Pb6STe5 (C2/m) by GGA-PBEsol -> cell volume per atom 31.8 A^3/atom